DFT results

## Cs₂RbNa(O₂)₂ (C2)
r²SCAN results
volume: 22.7 Å³ per atom